Calculated properties

Compound	Space group	Functional	Magnetic moment [μB per atom]
Rb₃Pb₂US₆	C2/m	r²SCAN+rVV10	0.08